First-principles data

r2SCAN+D3(BJ) run on beta-InSe, +2% uniaxial strain along [0001], other dimensions held finished: mean nearest-neighbor separation = 2.646 angstrom, shortest Se–neighbor distance in the first coordination shell = 2.646 angstrom, longest Se–X distance (X = first-shell neighbor) = 2.646 angstrom
DFT-HSE06 run on Cs2NaScCl6 double perovskite in Fm-3m, +2% biaxial strain in the (001) plane, other dimensions held finished: mean nearest-neighbor separation = 2.791 angstrom, shortest Sc–neighbor distance in the first coordination shell = 2.498 angstrom, longest Sc–X distance (X = first-shell neighbor) = 2.509 angstrom
DFT-PBEsol run on BeLi₂SiTe₄ in P1, No. 1, +4.5% biaxial strain in the (001) plane, other dimensions held finished: mean nearest-neighbor separation = 2.481 angstrom, shortest Be–neighbor distance in the first coordination shell = 2.269 angstrom, longest Be–X distance (X = first-shell neighbor) = 2.467 angstrom
DFT-r2SCAN run on CsIO₃ in R3m, No. 160 (remark: doubtful: two programs disagree under PBEsol) finished: mean nearest-neighbor separation = 2.094 angstrom, shortest O–neighbor distance in the first coordination shell = 1.813 angstrom, longest O–X distance (X = first-shell neighbor) = 1.813 angstrom
DFT-r2SCAN run on Ag₃Ni₅ in Cmmm, No. 65, on the lattice of Ni5Cu3 finished: mean nearest-neighbor separation = 2.444 angstrom, mean bond length between the Ag site and its 12 nearest neighbours = 2.490 angstrom
DFT-r2SCAN run on BaGe₃O₄ in P6̄2c, No. 190, on the lattice of BaSn3O4 finished: mean nearest-neighbor separation = 2.066 angstrom, mean bond length between the Ge site and its 3 nearest neighbours = 1.970 angstrom
HSE06+D3 run on Bi₂OS₂ in P4/nmm, No. 129, -2.25% biaxial strain in the (001) plane, other dimensions held finished: mean nearest-neighbor separation = 2.465 angstrom, shortest O–neighbor distance in the first coordination shell = 2.303 angstrom, longest O–X distance (X = first-shell neighbor) = 2.303 angstrom
DFT-r2SCAN run on AlRu₅Nb₄ in P4/mmm, No. 123, on the lattice of Mo4Ru5Al finished: mean nearest-neighbor separation = 2.670 angstrom, mean bond length between the Nb site and its 12 nearest neighbours = 2.759 angstrom
DFT-r2SCAN run on AlAu₄Ca₅ in P4/mmm, No. 123, on the lattice of Ca5Au4In finished: mean nearest-neighbor separation = 3.154 angstrom, mean bond length between the Al site and its 14 nearest neighbours = 3.463 angstrom
DFT-r2SCAN run on PtCo3B2 in Fmm2, on the lattice of NiCo3B2 finished: mean nearest-neighbor separation = 2.088 angstrom, mean bond length between the Pt site and its 15 nearest neighbours = 2.461 angstrom
DFT-r2SCAN run on InAl4PSb4 in R3m, on the lattice of GaAl4PSb4 finished: mean nearest-neighbor separation = 2.566 angstrom, mean bond length between the In site and its 4 nearest neighbours = 2.727 angstrom
DFT-PBEsol run on InCu₂Sm₂ in Cmmm, No. 65, on the lattice of Sm2Ni2In finished: mean nearest-neighbor separation = 2.675 angstrom, mean bond length between the Cu site and its 2 nearest neighbours = 2.402 angstrom
DFT-r2SCAN run on Rh4Cu2In2BC in I4/mmm, +4.5% shear strain between [110] and [001] finished: mean nearest-neighbor separation = 2.166 angstrom, shortest Cu–neighbor distance in the first coordination shell = 1.974 angstrom, longest Cu–X distance (X = first-shell neighbor) = 2.045 angstrom
DFT-r2SCAN run on In₂GaPBi₂ in I4̄m2, No. 119, on the lattice of In2GaPSb2 finished: mean nearest-neighbor separation = 2.624 angstrom, mean bond length between the Bi site and its 4 nearest neighbours = 2.747 angstrom
DFT-PBEsol run on In₅Rh₄Fe in P4/mmm, No. 123, on the lattice of FeCo4In5 finished: mean nearest-neighbor separation = 2.664 angstrom, mean bond length between the Rh site and its 8 nearest neighbours = 2.694 angstrom
DFT-HSE06 run on TiO₂-B, +4.5% shear strain between [001] and [010] finished: mean nearest-neighbor separation = 1.842 angstrom, shortest Ti–neighbor distance in the first coordination shell = 1.753 angstrom, longest Ti–X distance (X = first-shell neighbor) = 2.119 angstrom
DFT-PBEsol run on MgBeMn2Te4 in Cm, +4.5% uniaxial strain along [010], other dimensions held finished: mean nearest-neighbor separation = 2.611 angstrom, shortest Mg–neighbor distance in the first coordination shell = 2.748 angstrom, longest Mg–X distance (X = first-shell neighbor) = 2.830 angstrom
DFT-PBEsol run on ordered Zr₀.₇₅Hf₀.₂₅O₂ in Pmm2, No. 25, +4.5% shear strain between [100] and [010] finished: mean nearest-neighbor separation = 2.068 angstrom, shortest Hf–neighbor distance in the first coordination shell = 2.060 angstrom, longest Hf–X distance (X = first-shell neighbor) = 2.060 angstrom
DFT-r2SCAN run on ordered In₂.₅Ga₀.₅Te₄ in I4̄, No. 82, +3% uniaxial strain along [001], other dimensions held finished: mean nearest-neighbor separation = 2.820 angstrom, shortest In–neighbor distance in the first coordination shell = 2.837 angstrom, longest In–X distance (X = first-shell neighbor) = 3.311 angstrom
DFT-r2SCAN run on A15 Cr₃Ge, +1% uniaxial strain along [111], other dimensions held finished: mean nearest-neighbor separation = 2.343 angstrom, shortest Ge–neighbor distance in the first coordination shell = 2.540 angstrom, longest Ge–X distance (X = first-shell neighbor) = 2.551 angstrom
DFT-HSE06 run on InSbF₆ in C2/m, No. 12, +3% uniaxial strain along [100], other dimensions held finished: mean nearest-neighbor separation = 2.102 angstrom, shortest In–neighbor distance in the first coordination shell = 2.086 angstrom, longest In–X distance (X = first-shell neighbor) = 2.102 angstrom
DFT-r2SCAN run on Hg₅SSeTe₃ in R3m, No. 160, +1.6% biaxial strain in the (0001) plane, other dimensions held finished: mean nearest-neighbor separation = 2.740 angstrom, shortest Te–neighbor distance in the first coordination shell = 2.834 angstrom, longest Te–X distance (X = first-shell neighbor) = 2.863 angstrom
DFT-PBEsol run on Sr3NbN3 in Cmcm, on the lattice of Ca3NbN3 finished: mean nearest-neighbor separation = 2.160 angstrom, avg. 1NN shell distance (Sr site) = 2.542 angstrom
DFT-r2SCAN run on CuPdV₃ in I4mm, No. 107, +3% biaxial strain in the (001) plane, other dimensions held finished: mean nearest-neighbor separation = 2.620 angstrom, shortest V–neighbor distance in the first coordination shell = 2.593 angstrom, longest V–X distance (X = first-shell neighbor) = 3.113 angstrom